DFT results

As on O's site in monoclinic ZrO2 (P21/c) (on the O site with 3 Zr neighbours at a mean 2.09 Å, net spin 1 μB at charge +6 and 0 μB at charge +5, in a metastable form at charge +5) was studied in HISS (remark: it has rearranged away from the named sites; one charge is never the lowest (negative U); an unsure charge correction; such values missed their lab check), where its Franck–Condon relaxation energy in charge state +6 after a vertical transition from charge state +5 equals 1.45 eV, its Huang–Rhys factor for lattice relaxation after the charge-state change +5 → +6, evaluated in charge state +6 equals 44, its effective harmonic phonon energy of the q = +6 potential energy curve in the +6/+5 configuration coordinate diagram equals 29 meV, its Franck–Condon relaxation energy in charge state +5 after a vertical transition from charge state +6 equals 1.75 eV, its Huang–Rhys factor for lattice relaxation after the charge-state change +6 → +5, evaluated in charge state +5 equals 51 and its effective harmonic phonon energy of the q = +5 potential energy curve in the +6/+5 configuration coordinate diagram equals 31 meV.
The complex formed by an arsenic dopant on a silicon site and a vanadium dopant on a silicon site in 4H-SiC (Si_h–Si_k site pair, M(q = +1) = 1 μ_B, M(q = 0) = 2 μ_B) was studied in DD-r2SCAN (remark: such values missed their lab check), where its Franck–Condon relaxation energy in charge state +1 after a vertical transition from charge state 0 equals 0.38 eV, its Huang–Rhys factor for lattice relaxation after the charge-state change 0 → +1, evaluated in charge state +1 equals 4.5, its effective harmonic phonon energy of the q = +1 potential energy curve in the +1/0 configuration coordinate diagram equals 77 meV, its Franck–Condon relaxation energy in charge state 0 after a vertical transition from charge state +1 equals 0.38 eV, its Huang–Rhys factor for lattice relaxation after the charge-state change +1 → 0, evaluated in charge state 0 equals 4.5 and its effective harmonic phonon energy of the q = 0 potential energy curve in the +1/0 configuration coordinate diagram equals 75 meV.
Mo on In's site next to a vacancy of In in bixbyite In2O3 (Ia-3) (on the In site with 6 O neighbours at a mean 2.19 Å and the In site with 6 O neighbours at a mean 2.19 Å, net spin 1 μB at charge +3 and 0 μB at charge +2) was studied in DD-r2SCAN (remark: one charge is never the lowest (negative U); such values missed their lab check), where its Franck–Condon relaxation energy in charge state +3 after a vertical transition from charge state +2 equals 1.50 eV, its Huang–Rhys factor for lattice relaxation after the charge-state change +2 → +3, evaluated in charge state +3 equals 43, its effective harmonic phonon energy of the q = +3 potential energy curve in the +3/+2 configuration coordinate diagram equals 32 meV, its Franck–Condon relaxation energy in charge state +2 after a vertical transition from charge state +3 equals 1.51 eV, its Huang–Rhys factor for lattice relaxation after the charge-state change +3 → +2, evaluated in charge state +2 equals 45 and its effective harmonic phonon energy of the q = +2 potential energy curve in the +3/+2 configuration coordinate diagram equals 31 meV.
Within HISS, Ti on Hf's site next to interstitial N in monoclinic HfO2 (P21/c) (net spin 0 μB at charge +3 and 1 μB at charge +2, in a metastable form at charge +3) (remark: such values missed their lab check) is found to have a Franck–Condon relaxation energy in charge state +3 after a vertical transition from charge state +2 of 1.51 eV, a Huang–Rhys factor for lattice relaxation after the charge-state change +2 → +3, evaluated in charge state +3 of 33, an effective harmonic phonon energy of the q = +3 potential energy curve in the +3/+2 configuration coordinate diagram of 41 meV, a Franck–Condon relaxation energy in charge state +2 after a vertical transition from charge state +3 of 1.56 eV, a Huang–Rhys factor for lattice relaxation after the charge-state change +3 → +2, evaluated in charge state +2 of 35 and an effective harmonic phonon energy of the q = +2 potential energy curve in the +3/+2 configuration coordinate diagram of 40 meV.
A tungsten dopant on a gallium site (W_Ga) in zinc-blende GaAs (N↑ − N↓ equivalent to 2 μB at q = +1 and 1 μB at q = 0) was studied in HISS (remark: the spin is unsure; such values missed their lab check), where its Franck–Condon relaxation energy in charge state +1 after a vertical transition from charge state 0 equals 0.08 eV, its Huang–Rhys factor for lattice relaxation after the charge-state change 0 → +1, evaluated in charge state +1 equals 3.4, its effective harmonic phonon energy of the q = +1 potential energy curve in the +1/0 configuration coordinate diagram equals 21 meV, its Franck–Condon relaxation energy in charge state 0 after a vertical transition from charge state +1 equals 0.08 eV, its Huang–Rhys factor for lattice relaxation after the charge-state change +1 → 0, evaluated in charge state 0 equals 3.3 and its effective harmonic phonon energy of the q = 0 potential energy curve in the +1/0 configuration coordinate diagram equals 21 meV.
A nitrogen dopant on a sulfur site (N_S) in sphalerite (ZnS) (N↑ − N↓ equivalent to 0 μB at q = +1 and 1 μB at q = 0) was studied in hybrid DFT (HSE06) (remark: it has rearranged away from the named sites; from an extrapolated curve; such values missed their lab check), where its Franck–Condon relaxation energy in charge state +1 after a vertical transition from charge state 0 equals 0.97 eV.
A beryllium dopant on a gallium site (Be_Ga) in beta-Ga2O3 (C2/m) (Ga site in a shell of 4 O, mean radius 1.84 Å, charge states +1 and 0 with net moments of 2 μB and 1 μB respectively) was studied in DFT (r2SCAN) (remark: the same atoms are lower as another defect; one charge would lose its carrier to a band; from an extrapolated curve; such values missed their lab check), where its Franck–Condon relaxation energy in charge state +1 after a vertical transition from charge state 0 equals 0.57 eV and its Huang–Rhys factor for lattice relaxation after the charge-state change 0 → +1, evaluated in charge state +1 equals 15.
Within hybrid DFT (HSE06), Cd on Si's site in diamond cubic Si (Fd-3m) (net spin 1 μB at charge -1 and 0 μB at charge -2) (remark: such values missed their lab check) is found to have a Franck–Condon relaxation energy in charge state -1 after a vertical transition from charge state -2 of 0.12 eV, a Huang–Rhys factor for lattice relaxation after the charge-state change -2 → -1, evaluated in charge state -1 of 5.7, an effective harmonic phonon energy of the q = -1 potential energy curve in the -1/-2 configuration coordinate diagram of 22 meV, a Franck–Condon relaxation energy in charge state -2 after a vertical transition from charge state -1 of 0.14 eV, a Huang–Rhys factor for lattice relaxation after the charge-state change -1 → -2, evaluated in charge state -2 of 5.9 and an effective harmonic phonon energy of the q = -2 potential energy curve in the -1/-2 configuration coordinate diagram of 24 meV.
A technetium dopant on an aluminum site (Tc_Al) in wurtzite AlN (N↑ − N↓ equivalent to 2 μB at q = +2 and 1 μB at q = +1) was studied in HISS (remark: such values missed their lab check), where its Franck–Condon relaxation energy in charge state +2 after a vertical transition from charge state +1 equals 0.76 eV, its Huang–Rhys factor for lattice relaxation after the charge-state change +1 → +2, evaluated in charge state +2 equals 14, its effective harmonic phonon energy of the q = +2 potential energy curve in the +2/+1 configuration coordinate diagram equals 47 meV, its Franck–Condon relaxation energy in charge state +1 after a vertical transition from charge state +2 equals 0.76 eV, its Huang–Rhys factor for lattice relaxation after the charge-state change +2 → +1, evaluated in charge state +1 equals 14 and its effective harmonic phonon energy of the q = +1 potential energy curve in the +2/+1 configuration coordinate diagram equals 46 meV.
A germanium dopant on an aluminum site (Ge_Al) in alpha-Al2O3 (N↑ − N↓ equivalent to 1 μB at q = -2 and 0 μB at q = -3) was studied in DD-r2SCAN (remark: one charge is never the lowest (negative U); such values missed their lab check), where its Franck–Condon relaxation energy in charge state -2 after a vertical transition from charge state -3 equals 1.70 eV and its Franck–Condon relaxation energy in charge state -3 after a vertical transition from charge state -2 equals 1.85 eV.
Within DD-r2SCAN, a cobalt dopant on an yttrium site (Co_Y) in cubic Y2O3 (Ia-3) (Y site in a shell of 6 O, mean radius 2.28 Å, charge states +3 and +2 with net moments of 5 μB and 6 μB respectively) (remark: the same atoms are lower as another defect; may be a broken-symmetry spin state; the spin is unsure; a lower electronic state was found; such values missed their lab check) is found to have a Franck–Condon relaxation energy in charge state +3 after a vertical transition from charge state +2 of 1.32 eV, a Huang–Rhys factor for lattice relaxation after the charge-state change +2 → +3, evaluated in charge state +3 of 35, an effective harmonic phonon energy of the q = +3 potential energy curve in the +3/+2 configuration coordinate diagram of 32 meV, a Franck–Condon relaxation energy in charge state +2 after a vertical transition from charge state +3 of 1.39 eV, a Huang–Rhys factor for lattice relaxation after the charge-state change +3 → +2, evaluated in charge state +2 of 36 and an effective harmonic phonon energy of the q = +2 potential energy curve in the +3/+2 configuration coordinate diagram of 34 meV.
A tin dopant on a hafnium site (Sn_Hf) in zircon-type HfSiO4 (N↑ − N↓ equivalent to 0 μB at q = 0 and 1 μB at q = -1) was studied in HISS (remark: one charge is never the lowest (negative U); such values missed their lab check), where its Franck–Condon relaxation energy in charge state 0 after a vertical transition from charge state -1 equals 1.54 eV, its Huang–Rhys factor for lattice relaxation after the charge-state change -1 → 0, evaluated in charge state 0 equals 28, its effective harmonic phonon energy of the q = 0 potential energy curve in the 0/-1 configuration coordinate diagram equals 51 meV, its Franck–Condon relaxation energy in charge state -1 after a vertical transition from charge state 0 equals 1.58 eV, its Huang–Rhys factor for lattice relaxation after the charge-state change 0 → -1, evaluated in charge state -1 equals 30 and its effective harmonic phonon energy of the q = -1 potential energy curve in the 0/-1 configuration coordinate diagram equals 48 meV.
P on Si's site next to a vacancy of Si in alpha-quartz SiO2 (P3221) (net spin 2 μB at charge +1 and 1 μB at charge 0) was studied in HISS (remark: such values missed their lab check), where its Franck–Condon relaxation energy in charge state +1 after a vertical transition from charge state 0 equals 2.54 eV and its Franck–Condon relaxation energy in charge state 0 after a vertical transition from charge state +1 equals 4.67 eV.
Tantalum at an interstitial site (Ta_i) in wurtzite GaN (N↑ − N↓ equivalent to 0 μB at q = +3 and 1 μB at q = +2) was studied in DFT (r2SCAN) (remark: the same atoms are lower as another defect; from an extrapolated curve; such values missed their lab check), where its Franck–Condon relaxation energy in charge state +2 after a vertical transition from charge state +3 equals 0.58 eV and its Huang–Rhys factor for lattice relaxation after the charge-state change +3 → +2, evaluated in charge state +2 equals 29.
Within DFT (r2SCAN), a boron–vacancy defect pair (B_Si–Va_Si) in zinc-blende Si0.5Ge0.5 (ordered-alloy cell, N↑ − N↓ equivalent to 2 μB with defect charge -1 and 1 μB with defect charge -2) (remark: the spin is unsure; the pair isn't bound at some charges; such values missed their lab check) is found to have a Franck–Condon relaxation energy in charge state -1 after a vertical transition from charge state -2 of 0.13 eV, a Huang–Rhys factor for lattice relaxation after the charge-state change -2 → -1, evaluated in charge state -1 of 11, an effective harmonic phonon energy of the q = -1 potential energy curve in the -1/-2 configuration coordinate diagram of 12 meV, a Franck–Condon relaxation energy in charge state -2 after a vertical transition from charge state -1 of 0.08 eV, a Huang–Rhys factor for lattice relaxation after the charge-state change -1 → -2, evaluated in charge state -2 of 8.9 and an effective harmonic phonon energy of the q = -2 potential energy curve in the -1/-2 configuration coordinate diagram of 9 meV.
A copper dopant on a tin site (Cu_Sn) in rutile SnO2 (P4_2/mnm) (M_tot = 4 μ_B at q = +1, M_tot = 3 μ_B at q = 0, metastable state at q = 0) was studied in hybrid DFT (HSE06) (remark: the spin is unsure; from an extrapolated curve; such values missed their lab check), where its Franck–Condon relaxation energy in charge state +1 after a vertical transition from charge state 0 equals 0.95 eV and its Huang–Rhys factor for lattice relaxation after the charge-state change 0 → +1, evaluated in charge state +1 equals 30.